Computed values

Q: What does DFT (PBEsol) give for tetragonal Al₂PAs in P4̄m2, #115?
A: The stiffness matrix element C33 is 117.3 GPa, the stiffness matrix element C44 is 55.13 GPa, the Hill-averaged Poisson ratio is 0.273, the empirically predicted hardness HV is 6.426 GPa, the polycrystalline P-wave velocity is 6.657 km s⁻¹ and the isotropic aggregate VS is 3.723 km s⁻¹.

Q: What does DFT-LDA give for cristobalite-type BPO₄ in I4̄, #82?
A: The stiffness matrix element C33 is 173.9 GPa, the stiffness matrix element C44 is 69.06 GPa, the Hill-averaged Poisson ratio is 0.124, the polycrystalline P-wave velocity is 7.085 km s⁻¹, the isotropic aggregate VS is 4.642 km s⁻¹ and the elastic-constant Debye temperature TD is 699.6 K.

In experiments on Au (fcc, Fm-3m), the longitudinal speed of sound is 3280 m/s, or 3.28 km/s (293 K) and the Debye temperature is 165 K. In experiments on Au (phase not stated), the Poisson's ratio is 0.42 (form not known) and the transverse speed of sound is 1.2 km/s (293 K, isotropic solid).
Q: What does DFT (PBE) give for hcp Au?
A: The stiffness matrix element C33 is 181.8 GPa, the stiffness matrix element C44 is 19.21 GPa, the Hill-averaged Poisson ratio is 0.421, the polycrystalline P-wave velocity is 3.044 km s⁻¹, the isotropic aggregate VS is 1.126 km s⁻¹ and the elastic-constant Debye temperature TD is 145.2 K.

Q: What does r2SCAN meta-GGA give for trigonal CSi₂ in P3m1, #156?
A: The stiffness matrix element C33 is 402.7 GPa, the stiffness matrix element C44 is 72.87 GPa, the Hill-averaged Poisson ratio is 0.239, the empirically predicted hardness HV is 14.07 GPa, the polycrystalline P-wave velocity is 9.588 km s⁻¹ and the isotropic aggregate VS is 5.614 km s⁻¹.